Computed values

monoclinic WNi4P16 (C2/c, No. 15) | r2SCAN meta-GGA | W 5d partial density of states at the Fermi level per eV per W atom 0.39 | Ni 3d partial density of states at the Fermi level per eV per Ni atom 0.62 | P 3p partial density of states at the Fermi level per eV per P atom 0.23
tetragonal V3Ir2Pt (P4/mmm, No. 123) | r2SCAN meta-GGA | V 3d partial density of states at the Fermi level per eV per V atom 1.21 | Ir 5d partial density of states at the Fermi level per eV per Ir atom 0.44 | Pt 5d partial density of states at the Fermi level per eV per Pt atom 0.19
tetragonal NbAuGa2 (P4/mmm, No. 123) | r2SCAN meta-GGA | Nb 4d partial density of states at the Fermi level per eV per Nb atom 0.65 | Au 5d partial density of states at the Fermi level per eV per Au atom 0.067 | Ga 4s partial density of states at the Fermi level per eV per Ga atom 0.041 | Ga 4p partial density of states at the Fermi level per eV per Ga atom 0.11
orthorhombic Y4AlSe2 (Cmcm, No. 63) | r²SCAN+rVV10 | Y 4d partial density of states at the Fermi level per eV per Y atom 0.94 | Al 3p partial density of states at the Fermi level per eV per Al atom 0.20 | Se 4p partial density of states at the Fermi level per eV per Se atom 0.051
rhombohedral Y8P3Te4Se (R-3m, No. 166) | r²SCAN+rVV10 | Y 4d partial density of states at the Fermi level per eV per Y atom 0.53 | P 3p partial density of states at the Fermi level per eV per P atom 0.049 | Te 5s partial density of states at the Fermi level per eV per Te atom 0.004 | Te 5p partial density of states at the Fermi level per eV per Te atom 0.075 | Se 4p partial density of states at the Fermi level per eV per Se atom 0.048
orthorhombic MoPt (Amm2, No. 38) | r2SCAN meta-GGA | Mo 4d partial density of states at the Fermi level per eV per Mo atom 0.87 | Pt 5d partial density of states at the Fermi level per eV per Pt atom 0.38
FeCo (Cmmm) | r2SCAN meta-GGA | Fe 3d partial density of states at the Fermi level per eV per Fe atom 0.37 | Co 3d partial density of states at the Fermi level per eV per Co atom 0.41
orthorhombic Sc5Ag4Si6 (Immm, No. 71) | r2SCAN meta-GGA | Sc 3d partial density of states at the Fermi level per eV per Sc atom 0.85 | Ag 4d partial density of states at the Fermi level per eV per Ag atom 0.060 | Si 3p partial density of states at the Fermi level per eV per Si atom 0.16
cubic YMgAgAl (F-43m, No. 216) | r2SCAN meta-GGA | Y 4d partial density of states at the Fermi level per eV per Y atom 0.61 | Ag 4d partial density of states at the Fermi level per eV per Ag atom 0.045 | Al 3p partial density of states at the Fermi level per eV per Al atom 0.37
rhombohedral Mg4Pd5Sn4 (R3m, No. 160) | r2SCAN meta-GGA | Pd 4d partial density of states at the Fermi level per eV per Pd atom 0.23 | Sn 5s partial density of states at the Fermi level per eV per Sn atom 0.068 | Sn 5p partial density of states at the Fermi level per eV per Sn atom 0.71
BaRh2B2 (Fddd) | r2SCAN meta-GGA | Ba 5d partial density of states at the Fermi level per eV per Ba atom 0.22 | Rh 4d partial density of states at the Fermi level per eV per Rh atom 0.18 | B 2p partial density of states at the Fermi level per eV per B atom 0.23
tetragonal Ba3LaTi4O12 (P4/mmm, No. 123) | r²SCAN+U | Ba 5d partial density of states at the Fermi level per eV per Ba atom 0.019 | La 5d partial density of states at the Fermi level per eV per La atom 0.032 | La 4f partial density of states at the Fermi level per eV per La atom 0.039 | Ti 3d partial density of states at the Fermi level per eV per Ti atom 0.66 | O 2p partial density of states at the Fermi level per eV per O atom 0.017
monoclinic Pd6Ag3Ge (P2_1/m, No. 11) | r2SCAN meta-GGA | Pd 4d partial density of states at the Fermi level per eV per Pd atom 0.37 | Ag 4d partial density of states at the Fermi level per eV per Ag atom 0.064 | Ge 4s partial density of states at the Fermi level per eV per Ge atom 0.078 | Ge 4p partial density of states at the Fermi level per eV per Ge atom 0.34
orthorhombic FeNi14Pd (Amm2, No. 38) | r2SCAN meta-GGA | Fe 3d partial density of states at the Fermi level per eV per Fe atom 0.44 | Ni 3d partial density of states at the Fermi level per eV per Ni atom 1.04 | Pd 4d partial density of states at the Fermi level per eV per Pd atom 0.33
tetragonal ThRhSiH (P4/nmm, No. 129) | r2SCAN meta-GGA | Th 6d partial density of states at the Fermi level per eV per Th atom 0.53 | Th 5f partial density of states at the Fermi level per eV per Th atom 0.18 | Rh 4d partial density of states at the Fermi level per eV per Rh atom 0.52 | Si 3p partial density of states at the Fermi level per eV per Si atom 0.20 | H 1s partial density of states at the Fermi level per eV per H atom 0.011
Zn3InGa2 (C2/m) | r2SCAN meta-GGA | Zn 3d partial density of states at the Fermi level per eV per Zn atom 0.010 | In 5s partial density of states at the Fermi level per eV per In atom 0.16 | In 5p partial density of states at the Fermi level per eV per In atom 0.28 | Ga 4s partial density of states at the Fermi level per eV per Ga atom 0.073 | Ga 4p partial density of states at the Fermi level per eV per Ga atom 0.40
hexagonal YMgGa (P-62m, No. 189) | r2SCAN meta-GGA | Y 4d partial density of states at the Fermi level per eV per Y atom 0.20 | Ga 4s partial density of states at the Fermi level per eV per Ga atom 0.001 | Ga 4p partial density of states at the Fermi level per eV per Ga atom 0.075
tetragonal Tl4As (P4/nbm, No. 125) | r²SCAN+rVV10 | Tl 6s partial density of states at the Fermi level per eV per Tl atom 0.067 | Tl 6p partial density of states at the Fermi level per eV per Tl atom 0.28 | As 4s partial density of states at the Fermi level per eV per As atom 0.043 | As 4p partial density of states at the Fermi level per eV per As atom 0.28
hexagonal NiSn (P6_3/mmc, No. 194) | r2SCAN meta-GGA | Ni 3d partial density of states at the Fermi level per eV per Ni atom 0.47 | Sn 5s partial density of states at the Fermi level per eV per Sn atom 0.052 | Sn 5p partial density of states at the Fermi level per eV per Sn atom 0.38
cubic Fr3MnH6 (Fm-3m, No. 225) | r2SCAN meta-GGA | Mn 3d partial density of states at the Fermi level per eV per Mn atom 0.60 | H 1s partial density of states at the Fermi level per eV per H atom 0.17
Mg5Pd6Au (Immm) | r2SCAN meta-GGA | Pd 4d partial density of states at the Fermi level per eV per Pd atom 0.081 | Au 5d partial density of states at the Fermi level per eV per Au atom 0.060
orthorhombic Sc5HfPt6 (Immm, No. 71) | r2SCAN meta-GGA | Sc 3d partial density of states at the Fermi level per eV per Sc atom 0.65 | Hf 5d partial density of states at the Fermi level per eV per Hf atom 0.68 | Pt 5d partial density of states at the Fermi level per eV per Pt atom 0.28
tetragonal Ag7Al (P4/mmm, No. 123) | r2SCAN meta-GGA | Ag 4d partial density of states at the Fermi level per eV per Ag atom 0.046 | Al 3p partial density of states at the Fermi level per eV per Al atom 0.55
orthorhombic ScZrAu (Cmcm, No. 63) | r2SCAN meta-GGA | Sc 3d partial density of states at the Fermi level per eV per Sc atom 0.93 | Zr 4d partial density of states at the Fermi level per eV per Zr atom 0.94 | Au 5d partial density of states at the Fermi level per eV per Au atom 0.11
monoclinic Mn5Ga6 (C2/m, No. 12) | r2SCAN meta-GGA | Mn 3d partial density of states at the Fermi level per eV per Mn atom 0.63 | Ga 4s partial density of states at the Fermi level per eV per Ga atom 0.022 | Ga 4p partial density of states at the Fermi level per eV per Ga atom 0.27
tetragonal DyPt2Si2 (I4/mmm, No. 139) | r2SCAN meta-GGA | Dy 5d partial density of states at the Fermi level per eV per Dy atom 0.62 | Pt 5d partial density of states at the Fermi level per eV per Pt atom 0.50 | Si 3p partial density of states at the Fermi level per eV per Si atom 0.33
orthorhombic VRuRhIr (Pmmm, No. 47) | r2SCAN meta-GGA | V 3d partial density of states at the Fermi level per eV per V atom 0.53 | Ru 4d partial density of states at the Fermi level per eV per Ru atom 1.04 | Rh 4d partial density of states at the Fermi level per eV per Rh atom 0.56 | Ir 5d partial density of states at the Fermi level per eV per Ir atom 0.55
V7W (R-3m) | r2SCAN meta-GGA | V 3d partial density of states at the Fermi level per eV per V atom 1.08 | W 5d partial density of states at the Fermi level per eV per W atom 0.49
AgIn8Bi2 (C2/m) | r2SCAN meta-GGA | Ag 4d partial density of states at the Fermi level per eV per Ag atom 0.044 | In 5s partial density of states at the Fermi level per eV per In atom 0.12 | In 5p partial density of states at the Fermi level per eV per In atom 0.32 | Bi 6s partial density of states at the Fermi level per eV per Bi atom 0.046 | Bi 6p partial density of states at the Fermi level per eV per Bi atom 0.41
tetragonal La2Ir4AuSn3 (P-4m2, No. 115) | r2SCAN meta-GGA | La 5d partial density of states at the Fermi level per eV per La atom 0.53 | La 4f partial density of states at the Fermi level per eV per La atom 0.099 | Ir 5d partial density of states at the Fermi level per eV per Ir atom 0.49 | Au 5d partial density of states at the Fermi level per eV per Au atom 0.15 | Sn 5s partial density of states at the Fermi level per eV per Sn atom 0.076 | Sn 5p partial density of states at the Fermi level per eV per Sn atom 0.34
orthorhombic CaPt5Si2 (Immm, No. 71) | r2SCAN meta-GGA | Ca 3d partial density of states at the Fermi level per eV per Ca atom 0.32 | Pt 5d partial density of states at the Fermi level per eV per Pt atom 0.22 | Si 3p partial density of states at the Fermi level per eV per Si atom 0.31
Ti6PtTe2 (P-62m) | r2SCAN meta-GGA | Ti 3d partial density of states at the Fermi level per eV per Ti atom 0.81 | Pt 5d partial density of states at the Fermi level per eV per Pt atom 0.15 | Te 5s partial density of states at the Fermi level per eV per Te atom 0.005 | Te 5p partial density of states at the Fermi level per eV per Te atom 0.028